{"compound": "sapphire (aluminum(III) oxide)", "system": "(F_O + H_i) complex, charge -1, spin 1/2, about C1 symmetry, nucleus: Al with 6 O at 1.79 to 2.00 Å, 3.22 Å from the atom with the most spin", "method": "hybrid DFT (HSE06)", "remark": "this charge is never the stable one; the isotropic part lacks core polarization", "²⁷Al Fermi contact coupling A_iso [MHz]": 48.1, "²⁷Al anisotropic hyperfine constant b (A∥ = a + 2b) [MHz]": 2.09}
{"compound": "metathesis reaction HfF4 + SiH2Cl2 → HfClF3 + SiH2ClF in the gas phase", "method": "PBE0-D3(BJ)//ωB97X-D3(BJ)", "remark": "not checked against measurements", "enthalpy of the singlet transition state relative to the separated reactants at 298 K [kJ/mol]": 29.3}
{"compound": "densified a-SiO2", "system": "one Cl2 molecule, at one cell's lowest site, centred 2.75 Å from the nearest atom of the undisturbed glass, closest contact Cl to O 2.80 Å", "method": "PBE0-D3(BJ) on r2SCAN+rVV10 geometries", "remark": "not checked against measurements; the glass is a bond-switching model; for the intact gas, which may also react with the glass", "solution energy (relative to the free gas, negative if bound) [eV]": -0.03}
{"compound": "amorphous mixed oxide of indium, gallium and zinc in the atomic proportions 3:1:2", "system": "36 In atoms, defect-free, quenched sample 7", "method": "DFT (r2SCAN)", "remark": "not checked against measurements; a learned potential made the glass", "rms deviation of per-atom initial-state In 1s shifts from their mean [eV]": 0.25, "minimum initial-state In 1s binding energy shift relative to the mean [eV]": -0.58, "highest initial-state In 1s core-level shift (CLS) with respect to the atoms' mean binding energy [eV]": 0.66}
{"compound": "D0a AlCu3", "system": "r2SCAN structure, axes a < c < b", "method": "r2SCAN + Boltzmann transport with a constant mean free path", "remark": "not checked against measurements", "transverse ordinary magnetoresistance Δρ/ρ0 (three-axis mean, B × mean free path = 100 T·nm) [%]": 1.8, "transverse ordinary magnetoresistance Δρ/ρ0 (three-axis mean, B × mean free path = 1000 T·nm) [%]": 37, "longitudinal Lorentz-force magnetoresistance Δρ/ρ0 (three-axis mean, B × mean free path = 100 T nm) [%]": 0.84, "longitudinal Lorentz-force magnetoresistance Δρ/ρ0 (three-axis mean, B × mean free path = 1000 T nm) [%]": 15}
{"compound": "H interstitial near SiO2 on both polar faces of GaN", "system": "3.6 Å into the amorphous SiO2 from interface 2, the N face, (000-1), of GaN against SiO2, bonded to 1 O at charge +1, bonded to 1 Ga at charge -1, Fermi level at the VBM of GaN, against H2 molecules", "method": "DFT (r2SCAN)", "remark": "one site in one model; includes a wider rearrangement of the stack; not checked against measurements", "formation energy, charge state -1 [eV]": 2.73}
{"compound": "reaction RuCp2* + O* → Ru(cyclo[CCHCHCHCH])(Cp)* + OH* on Ru(0001) precovered with 5.0 O per nm²", "system": "1.59 nm² cell", "method": "rev-vdW-DF2", "remark": "this method missed its lab check on clean surfaces' barriers; only an estimate, as no saddle converged", "ΔE‡ from the separately adsorbed reactants [eV]": 0.86}
{"compound": "Ge-doped tetragonal ZrO2 (P42/nmc) with 6.25% of the cation sites substituted", "system": "clamped to the polar phase's (111) plane at -3% biaxial strain, in its own lowest orientation, one quasi-random Zr30Ge2O64 cell", "method": "r2SCAN+rVV10", "remark": "not checked against measurements; the tetragonal cell is distorted, and is tetragonal only on average", "mean high-frequency relative permittivity": 4.97}
{"compound": "bilayer van der Waals heterostructure of HfSe2 on GaSe in the antiparallel AbbA CbA configuration", "system": "sites lettered from the bottom, anions in capitals, strained to a common lattice", "method": "HSE06 on r2SCAN+rVV10 geometries", "remark": "not checked against measurements", "E_VBM(Γ) − E_vac (top side) [eV]": -6.114, "layer 1 character of the valence-band maximum (bottom layer = 1) [%]": 0.00, "layer 2 character of the valence-band maximum (bottom layer = 1) [%]": 100, "CBM at M vs. vacuum (top surface) [eV]": -4.831, "layer 1 character of the conduction-band minimum (bottom layer = 1) [%]": 1, "layer 2 character of the conduction-band minimum (bottom layer = 1) [%]": 99}
{"compound": "Cu atom inserted into amorphous W36Si14N50", "system": "relaxed from the largest voids, mean over sites", "method": "DFT (r2SCAN)", "remark": "not checked against measurements; a learned potential made the glass; the glass settled further at some sites", "incorporation energy with respect to bulk Cu [eV]": 0.49}
{"compound": "amorphous In-Ga mixed oxide with a molar In-to-Ga ratio of 3:1", "system": "Ga atom (with a share of the trapped electrons; neighbours O at 1.86, 1.89 and 1.90 Å; nearest metal In at 2.59 Å; 2.46 Å from the defect) at interstitial H (charge -1; as a hydroxyl; nearest metals Ga at 2.5 Å, In at 2.6 Å, In at 2.9 Å, Ga at 3.0 Å and In at 3.1 Å)", "method": "r2SCAN ΔSCF", "remark": "not checked against measurements; a learned potential made the glass; metals trap two of the electrons, and in HSE06 such forms are almost never as stable as charge +1; without the cell's charged background, about 0.2 eV higher per unit of positive charge", "Ga 2p XPS binding energy shift vs. the mean over Ga atoms in the defect-free film [eV]": -0.16}
{"compound": "CF3C(O)O* → CF3* + CO2* on Ir(211)", "method": "optB88-vdW//rev-vdW-DF2", "remark": "the same calculation in rev-vdW-DF2 missed its lab check", "barrier height from the adsorbed reactant to the transition state [eV]": 2.09}